DFT results

Calculations on the reaction H2(g) + Cl* → H* + HCl(g) (exchange with a surface group; the two bonds swap partners) at a surface Ge atom on Cl-terminated Ge(110) (1.36 nm² surface cell) with HSE06-D3(BJ)//r2SCAN+rVV10 (remark: not checked against measurements; includes the strain of a crowded layer) yield an adsorption energy prior to reaction, negative for binding of -0.01 eV, an E_rxn (separated products vs. separated reactants) of 0.16 eV, a reaction energy excluding product desorption (separated reactants to adsorbed products) of -0.05 eV and a desorption energy of the volatile product of 0.20 eV.
With r2SCAN+rVV10, we obtain for the reaction SiH2Cl2(g) → SiHCl2* + H* (dissociative adsorption) at the two atoms of one dimer (bare Si and bare Si) on otherwise H-terminated Si(001)-(2×1) (2.36 nm² surface cell) (remark: not checked against measurements) an adsorption energy prior to reaction, negative for binding of -0.35 eV and a reaction energy relative to the separated reactants of -2.48 eV.
Calculations on the reaction O-Hf(C5H5)(NMe2)2* + H → O-Hf(C5H5)(NMe2)* + HNMe2 (ligand's removal by a hydrogen atom; following O-H* + HfCp(NMe2)3 → O-Hf(C5H5)(NMe2)2* + HNMe2; the grafted Hf is bonded to one O of the surface) on α-cristobalite SiO2(101) with 4.9 single silanols per nm² (1.63 nm² cell) with RPBE//r2SCAN+rVV10 (remark: not checked against measurements; the surface has already gained unpaired spins) yield an adsorption energy prior to reaction, negative for binding of -0.30 eV.
Calculations on the reaction SiH3(g) + H* → SiH4(g) (abstraction by a radical) at a surface C atom at a step's edge on hydrogen-terminated 4H-SiC (0001) with bilayer-height steps (2.62 nm² surface cell) with ωB97M-V//r2SCAN+rVV10 (remark: not checked against measurements) yield an adsorption energy prior to reaction, negative for binding of -0.24 eV, an E_rxn (separated products vs. separated reactants) of 0.48 eV, a reaction energy excluding product desorption (separated reactants to adsorbed products) of 0.21 eV and a desorption energy of the volatile product of 0.27 eV.